- MgZnAl4Se8 in F-43m: GGA-PBE directionally averaged hole effective mass (harmonic mean) 0.599 mₑ, shear modulus (VRH average) 29.20 GPa, VRH Young's modulus 75.74 GPa, highest phonon frequency at q = 0 for the cell used in the calculation 366.8 1/cm, Poisson's ratio (Voigt–Reuss–Hill average) 0.297, longitudinal wave velocity of the polycrystalline aggregate 4.834 km/s